DFT results

With r2SCAN+rVV10, we obtain for Ba2CuTeS5 (Cmc2_1) a distance between the nearest copper and sulfur atoms of 2.19 angstrom, a distance between the nearest tellurium and sulfur atoms of 2.43 angstrom and a distance between the nearest barium and sulfur atoms of 3.04 angstrom.

Calculations on NiPd4AlP (P4/mmm) with r2SCAN yield a distance between the nearest palladium and phosphorus atoms of 2.43 angstrom, a distance between the nearest nickel and palladium atoms of 2.65 angstrom and a distance between the nearest palladium and aluminum atoms of 2.65 angstrom.

With r2SCAN+U, we obtain for CuMgMn3O8 (Cm) a distance between the nearest manganese and oxygen atoms of 1.84 angstrom, a distance between the nearest magnesium and oxygen atoms of 1.93 angstrom and a distance between the nearest copper and oxygen atoms of 1.96 angstrom.

With r2SCAN, we obtain for Ca2TiIrO6 (P2_1/c) a distance between the nearest titanium and oxygen atoms of 1.95 angstrom, a distance between the nearest iridium and oxygen atoms of 1.99 angstrom and a distance between the nearest calcium and oxygen atoms of 2.33 angstrom.

With r2SCAN+rVV10, we obtain for C12H17N3O2S (P-1) a distance between the nearest hydrogen and nitrogen atoms of 1.05 angstrom, a distance between the nearest carbon and hydrogen atoms of 1.09 angstrom, a distance between the nearest carbon and nitrogen atoms of 1.16 angstrom, a distance between the nearest carbon and oxygen atoms of 1.24 angstrom, a first-neighbor distance r(C–C) of 1.39 angstrom and a distance between the nearest carbon and sulfur atoms of 1.74 angstrom.

With r2SCAN, we obtain for Sr2MnPt3Si4 (P-4m2) a distance between the nearest platinum and silicon atoms of 2.45 angstrom, a distance between the nearest manganese and silicon atoms of 2.51 angstrom and a distance between the nearest strontium and silicon atoms of 3.26 angstrom.

Calculations on La5RuZn2 (Pbam) with r2SCAN yield a distance between the nearest lanthanum and ruthenium atoms of 2.63 angstrom and a distance between the nearest lanthanum and zinc atoms of 3.11 angstrom.

With r2SCAN, we obtain for Sr4LaAg5 (P4/mmm) a distance between the nearest lanthanum and silver atoms of 3.25 angstrom and a distance between the nearest strontium and silver atoms of 3.35 angstrom.

With r2SCAN, we obtain for Pt2Cu3Au (P4/mmm) a distance between the nearest platinum and copper atoms of 2.62 angstrom and a distance between the nearest copper and gold atoms of 2.70 angstrom.

With r2SCAN, we obtain for AuSn (I4/mmm) a first-neighbor distance r(Au–Au) of 2.79 angstrom and a distance between the nearest gold and tin atoms of 2.80 angstrom.

With r2SCAN, we obtain for Na3U2VS6 (C2/m) a distance between the nearest vanadium and sulfur atoms of 2.61 angstrom, a distance between the nearest uranium and sulfur atoms of 2.75 angstrom and a distance between the nearest sodium and sulfur atoms of 2.86 angstrom.

With r2SCAN, we obtain for Zr6CN5 (C2/m) a distance between the nearest zirconium and carbon atoms of 2.27 angstrom and a distance between the nearest zirconium and nitrogen atoms of 2.29 angstrom.